First-principles data

Q: What does DFT (LDA) give for an orthorhombic TiMo(010) slab (space group Cmmm) (7.0 Å film)?
A: The surface formation energy is 2.5 J m-2.